Stillinger-Weber (force field) predicts that Hg₅ZnSe₃Te₃ (P3m1) (remark: without LO-TO splitting) has a maximum zone-center phonon frequency (no LO-TO splitting) of 285 cm⁻¹.
PBEsol gives intermetallic Co₃Pd (P6̄m2) (FM spin arrangement) an a-axis length of 2.571 Å, a unit cell dimension c of 8.155 Å, a ρ_calc of 10.08 g cm⁻³ and a mean NN distance of 2.460 Å.
B1WC predicts that silver copper indium telluride (Ag₃CuIn₄Te₈) (P4̄) has a calculated Eg^dir of 0.924 eV.
r2SCAN predicts that indium hafnium lead oxide (In₄Hf₂PbO₁₂) (P1) has an electron band mass of 0.32 m_0.
r2SCAN predicts that Ca3PbSe4 (Imma) has a ΔEf of -1.9 eV atom⁻¹.
PBEsol predicts that L21 TiFe₂Ga (-0.75% biaxial strain parallel to (001)) has a mean Fermi velocity ⟨vF⟩ of 1.994 10⁵ m/s, a spin polarisation near the Fermi level of -79.55 %, a highest spin moment of any atom of 0.578 μB, an energy relative to the unstrained structure of 1.548 meV per atom and an average in-plane stress (tensile positive) of -2.519 GPa.
PBEsol gives sodium tantalum oxide (NaTaO₂) (P6₃/mmc) a static dielectric constant ε0 of 10.
r2SCAN+D3(BJ) predicts that CO₂ (P4₂/mnm) (under 1 GPa) (remark: doubtful: two programs disagree under rVV10) has a harmonic mean of the directional hole effective masses of 2.778 m_0.
PBEsol predicts that lanthanum copper fluoride (LaCuF₆) (R3̄m) has a calculated E_gap of 0.4 eV.
MGGAC gives rubidium potassium copper carbide (RbKCu₂C₄) (P4̄m2) (under 2 GPa) a calculated Eg^dir of 2.001 eV.
PBEsol+D3(BJ) predicts that C₆H₂Cl₂O₄ (P2₁/c) (under 3 GPa) has an electron band mass of 2.03 m_0.
vdW-DF predicts that intermetallic Ti₂Ni₃ (Cmcm) (remark: doubtful: it includes the strain energy of another functional's geometry) has a ΔEf of -0.4 eV atom⁻¹.
r2SCAN+D4 gives C₆H₅BrN₂ (P1̄) (under 1 GPa) a calculated Eg^dir of 2.209 eV.
LDA gives Ba2TiSnS6 (P4mm) (-2.4% biaxial strain in the (001) plane, other dimensions held) (remark: doubtful: it relaxed to a cell whose proportions differ from the given one's by over 8%) a calculated E_gap of 0.0 eV.
HSE12 predicts that lithium actinium arsenide (Li₃AcAs₂) (P3̄m1) has a calculated Eg^dir of 1.673 eV and a harmonic mean of the directional hole effective masses of 0.350 m_0.
r2SCAN predicts that magnesium tin selenide (Mg₄SnSe₅) (R3̄m) has a cell volume per atom of 22 Å3/atom.
WC gives ruthenium iron phosphide (RuFeP₄) (P2/m) (remark: doubtful: the gap is so narrow that the bands may be inverted) a harmonic mean of the directional hole effective masses of 0.564 m_0.
OFR2 gives ScB3N4 (Amm2) (Ima2 order) a median of the energy distribution of optical transitions of 5.482 eV.
rVV10 predicts that C₆H₈N₁₀O₁₀ (P1̄) (+0.5% biaxial strain parallel to (001)) has an average in-plane stress (tensile positive) of 0.071 GPa.
LDA gives manganese iron selenide (MnFeSe₂) (P4̄m2) a magnetic moment of 0.8 μB/atom.
r2SCAN gives intermetallic Li₃Cu₇ (C2/m) a ΔEf of 0.0 eV atom⁻¹.
r2SCAN predicts that InAl₂GaSb₃As (Pm) (-1% biaxial strain parallel to (001)) has an a-axis length of 7.057 Å, a lattice parameter b of 4.293 Å, a unit cell dimension c of 7.562 Å, a ρ_calc of 4.920 g cm⁻³, a mean NN distance of 2.592 Å and a shortest Ga–neighbor distance in the first coordination shell of 2.567 Å.
HSE06+D3(BJ) predicts that HfTa₂S₂Se₄ (P3m1) (+4.5% biaxial strain parallel to (0001)) has a mean density of states in a window of roughly ±0.2 eV centred on EF of 0.405 states/eV per atom.
r2SCAN predicts that lead tin titanium oxide (Pb₂SnTi₃O₉) (P4/mmm) has a cell volume per atom of 12 Å3/atom.